Calculated properties

crystal & space group & method & result \\
\hline
Ni5GaBi & P4/mmm & r2SCAN meta-GGA & average net Bader charge per Ni atom -0.12 e; average net Bader charge per Ga atom 0.45 e; average net Bader charge per Bi atom 0.17 e \\
NaZn13-type LaCu13 & - & r2SCAN meta-GGA & average net Bader charge per La atom 1.66 e; average net Bader charge per Cu atom -0.13 e \\
Ca2Cu3Ga & P63/mmc & r2SCAN meta-GGA & average net Bader charge per Ca atom 1.30 e; average net Bader charge per Cu atom -0.63 e; average net Bader charge per Ga atom -0.71 e \\
CsIF8 & P4/nmm & r2SCAN meta-GGA & average net Bader charge per Cs atom 0.98 e; average net Bader charge per I atom 4.01 e; average net Bader charge per F atom -0.62 e \\
NiGeTaO6 & P42nm & r2SCAN+U & average net Bader charge per Ni atom 1.52 e; average net Bader charge per Ge atom 2.58 e; average net Bader charge per Ta atom 3.06 e; average net Bader charge per O atom -1.19 e \\
Ni4Zn3Sn & I4/mmm & r2SCAN meta-GGA & average net Bader charge per Ni atom -0.27 e; average net Bader charge per Zn atom 0.25 e; average net Bader charge per Sn atom 0.35 e \\
ZrNbGe & Pnma & r2SCAN meta-GGA & average net Bader charge per Zr atom 1.35 e; average net Bader charge per Nb atom 0.29 e; average net Bader charge per Ge atom -1.64 e \\
Pd4Cu2Au3 & C2/m & r2SCAN meta-GGA & average net Bader charge per Pd atom -0.05 e; average net Bader charge per Cu atom 0.35 e; average net Bader charge per Au atom -0.17 e \\
SiTe & Cmc21 & r2SCAN+rVV10 & average net Bader charge per Si atom 0.50 e; average net Bader charge per Te atom -0.50 e \\
La2ZnO2 & I4/mmm & r2SCAN meta-GGA & average net Bader charge per La atom 1.88 e; average net Bader charge per Zn atom -1.02 e; average net Bader charge per O atom -1.37 e \\
SrNb2As2 & I4/mmm & r2SCAN meta-GGA & average net Bader charge per Sr atom 1.45 e; average net Bader charge per Nb atom 0.74 e; average net Bader charge per As atom -1.46 e \\
MgMnO2 & P21/m & r2SCAN+U & average net Bader charge per Mg atom 1.75 e; average net Bader charge per Mn atom 1.47 e; average net Bader charge per O atom -1.61 e \\
C14H10Co2O10 & P-1 & r2SCAN+rVV10 & average net Bader charge per Co atom 0.66 e; average net Bader charge per H atom 0.08 e; average net Bader charge per C atom 0.70 e; average net Bader charge per O atom -1.19 e \\
Mn2Cr13S20 & P-1 & r2SCAN meta-GGA & average net Bader charge per Mn atom 1.28 e; average net Bader charge per Cr atom 1.36 e; average net Bader charge per S atom -1.01 e \\
C11H10AgF3N6O3S & P-1 & r2SCAN+rVV10 & average net Bader charge per Ag atom 0.69 e; average net Bader charge per C atom 0.50 e; average net Bader charge per O atom -1.40 e; average net Bader charge per N atom -0.80 e; average net Bader charge per H atom 0.13 e; average net Bader charge per S atom 3.51 e \\
BaCa2Ga2 & C2/m & r2SCAN meta-GGA & average net Bader charge per Ba atom 1.11 e; average net Bader charge per Ca atom 0.96 e; average net Bader charge per Ga atom -1.52 e \\
Au2Zn2Ga & Pmmn & r2SCAN meta-GGA & average net Bader charge per Au atom -0.84 e; average net Bader charge per Zn atom 0.54 e; average net Bader charge per Ga atom 0.61 e \\
PbIn2NpBr8 & P2/m & r2SCAN+U & average net Bader charge per Pb atom 1.23 e; average net Bader charge per In atom 0.78 e; average net Bader charge per Np atom 2.15 e; average net Bader charge per Br atom -0.62 e \\
BaF & R-3m & r2SCAN meta-GGA & average net Bader charge per Ba atom 0.91 e; average net Bader charge per F atom -0.89 e \\
La3Mg4Ni4 & Immm & r2SCAN meta-GGA & average net Bader charge per La atom 1.15 e; average net Bader charge per Mg atom 1.33 e; average net Bader charge per Ni atom -2.20 e \\
La6Au2Zn & Immm & r2SCAN meta-GGA & average net Bader charge per La atom 0.83 e; average net Bader charge per Au atom -1.70 e; average net Bader charge per Zn atom -1.57 e \\
Ca2PdH6 & I4/mmm & r2SCAN meta-GGA & average net Bader charge per Ca atom 1.49 e; average net Bader charge per Pd atom -0.20 e; average net Bader charge per H atom -0.46 e \\
Ba2Mg(BO3)2 & R-3m & r2SCAN meta-GGA & average net Bader charge per Ba atom 1.60 e; average net Bader charge per Mg atom 1.78 e; average net Bader charge per B atom 2.39 e; average net Bader charge per O atom -1.62 e \\
Li4EuN2 & I41/amd & r2SCAN meta-GGA & average net Bader charge per Li atom 0.84 e; average net Bader charge per Eu atom 1.29 e; average net Bader charge per N atom -2.33 e \\
La5Ni2 & C2/c & r2SCAN meta-GGA & average net Bader charge per La atom 0.68 e; average net Bader charge per Ni atom -1.69 e \\
La5Si2C2 & Pbam & r2SCAN meta-GGA & average net Bader charge per La atom 1.29 e; average net Bader charge per Si atom -1.92 e; average net Bader charge per C atom -1.30 e \\
Rb2MoF6 & P-3m1 & r2SCAN+U & average net Bader charge per Rb atom 0.92 e; average net Bader charge per Mo atom 2.61 e; average net Bader charge per F atom -0.74 e \\
Rb2SnBrCl5 & I4mm & r2SCAN+rVV10 & average net Bader charge per Rb atom 0.88 e; average net Bader charge per Sn atom 2.08 e; average net Bader charge per Br atom -0.58 e; average net Bader charge per Cl atom -0.65 e \\
CaCO3 & Pnma & r2SCAN meta-GGA & average net Bader charge per Ca atom 1.67 e; average net Bader charge per C atom 2.38 e; average net Bader charge per O atom -1.35 e \\
Ag4HfTe4 & I-42m & r2SCAN+rVV10 & average net Bader charge per Ag atom 0.09 e; average net Bader charge per Hf atom 1.72 e; average net Bader charge per Te atom -0.52 e \\
CaCrO4 & Cmcm & r2SCAN meta-GGA & average net Bader charge per Ca atom 1.67 e; average net Bader charge per Cr atom 2.21 e; average net Bader charge per O atom -0.97 e \\
ordered Y2Te0.5Se2.5 & C2/m & r2SCAN+rVV10 & average net Bader charge per Y atom 1.95 e; average net Bader charge per Te atom -1.31 e; average net Bader charge per Se atom -1.29 e \\